Computed values

Crystal & Symmetry & System & Theory & Remark & Isotropic ¹⁴N hyperfine coupling a [MHz] & Axial ¹⁴N hyperfine coupling b (A∥ = a + 2b) [MHz] \\
\hline
wurtzite aluminium nitride & P6$_{3}$mc & pair made of a S dopant on a N site and a S dopant on a N site, charge -1, spin 1/2, about Cs symmetry, nucleus: N with 4 Al at 1.85 to 1.91 Å, 3.25 Å from the atom with the most spin & r²SCAN on HSE06 geometries & in a test radical the isotropic part was over 25% off the all-electron value & 34.0 & 2.31 \\